r2SCAN+rVV10//rev-vdW-DF2 run on H abstraction from adsorbed SiHOC(CH3)(CHC(CH3)(O)), giving SiOC(CH3)(CHC(CH3)(O))* + H*, on Rh(211) (remark: the same calculation in rev-vdW-DF2 missed its lab check; a bond is so stretched that an adsorbate may be little more than its pieces; the slab's lower magnetic state isn't used) finished: forward barrier E_a,fwd, referenced to the adsorbed reactant = 0.00 eV
r2SCAN+rVV10//rev-vdW-DF2 run on surface reaction BH2OC(CH3)(CHC(CH3)(O))_ads → acac_ads + BH2_ads on Mo(110), acac: acetylacetonate (remark: the same calculation in rev-vdW-DF2 missed its lab check) finished: forward barrier E_a,fwd, referenced to the adsorbed reactant = 0.50 eV, transition-state energy relative to the gas-phase reactant = -3.36 eV
RPBE//rev-vdW-DF2 run on formation of CH3NCH* and an adsorbed hydrogen atom from CH3NCH2* on silicon-terminated C49-type TiSi2(021) (Miller indices for a < c < b) finished: forward barrier E_a,fwd, referenced to the adsorbed reactant = 0.76 eV, transition-state energy relative to the gas-phase reactant = 0.06 eV
r2SCAN+rVV10//rev-vdW-DF2 run on surface reaction C5H5* → cyclo[CCHCHCHCH]* + H* over Ru(10-11) (remark: the same calculation in rev-vdW-DF2 missed its lab check) finished: forward barrier E_a,fwd, referenced to the adsorbed reactant = 0.68 eV
rev-vdW-DF2 run on *SiBr3I → *SiBr2I + *Br on TaSi2(10-12) (Si-terminated) (remark: this method missed its lab check) finished: forward barrier E_a,fwd, referenced to the adsorbed reactant = 0.38 eV, transition-state energy relative to the gas-phase reactant = -0.20 eV
rev-vdW-DF2 run on AlCl3* → AlCl2* + Cl* on Cu(111) (remark: this method missed its lab check) finished: forward barrier E_a,fwd, referenced to the adsorbed reactant = 0.21 eV, transition-state energy relative to the gas-phase reactant = -1.08 eV
RPBE//rev-vdW-DF2 run on decomposition of chemisorbed or physisorbed Al(CH2CHCH2)Cl2 to surface-bound Al(CH2CHCH2)Cl and Cl on Al/Ir-terminated IrAl(110) finished: forward barrier E_a,fwd, referenced to the adsorbed reactant = 0.23 eV, transition-state energy relative to the gas-phase reactant = -1.18 eV
optB88-vdW//rev-vdW-DF2 run on the reaction CHNH2* → CHNH* + H* on Al-terminated Al3Ta(110) (remark: the same calculation in rev-vdW-DF2 missed its lab check) finished: forward barrier E_a,fwd, referenced to the adsorbed reactant = 1.39 eV